We ran r2SCAN+rVV10 on the reaction Si-O + H2O → Si-OH + H-O of one molecule with one Si-O bond in amorphous SiO2 of ordinary density, built by bond switching (at one 1.62 Å bond picked as typical, with the attacked Si bonded to 4 O, and the leaving O to 2 Si at an angle of 157° to the bond, at the transition state) (remark: the glass is a bond-switching model) and found that its distance of the departing oxygen atom from the attacked silicon atom is 1.90 Å, its distance from the molecule-derived O to the attacked Si site is 1.77 Å, its internuclear distance r from the transferred H to the O of the attacking molecule is 1.51 Å and its separation between the departing oxygen and the hydrogen being transferred is 1.03 Å. We ran r2SCAN+rVV10 on the reaction Si-O + NH3 → Si-NH2 + H-O of one molecule with one Si-O bond in amorphous carbon-doped silicon oxide (SiCOH) with a methyl/Si molar ratio of two thirds (represented by Si₂₇C₁₈O₄₅H₅₄) (molecular precursor state at one scissile bond of 1.64 Å, chosen for a low-energy TS, Si to be attacked linked to 3 O and 1 C, leaving-group O linked to 2 Si at 130° to that bond) (remark: the glass is a bond-switching model) and found that its distance of the departing oxygen atom from the attacked silicon atom is 1.64 Å, its distance from the molecule-derived N to the attacked Si site is 3.90 Å, its internuclear distance r from the transferred H to the N of the attacking molecule is 1.02 Å and its separation between the departing oxygen and the hydrogen being transferred is 3.39 Å.